Computed values

Calculations on H_i at the (11-21) twin boundary in WC-type TaN (most stable interstitial site, one solute atom per 0.66 nm²) with r2SCAN meta-GGA (remark: not checked against measurements) yield a segregation energy, E_seg, with the solute at an interstitial site in bulk TaN as reference (negative for attraction) of -0.16 eV.